| crystal | symmetry | functional | length of lattice vector a [Å] | unit-cell parameter c [Å] | ρ_calc [g cm⁻³] | mean nearest-neighbour distance [Å] | shortest Ge–neighbor distance in the first coordination shell [Å] | longest Ge–X distance (X = first-shell neighbor) [Å] |
|---|---|---|---|---|---|---|---|---|
| Sr3Ga3Ge2TaO14 | P321 | HSE06 hybrid DFT | 8.417 | 5.119 | 5.405 | 1.891 | 1.711 | 1.765 |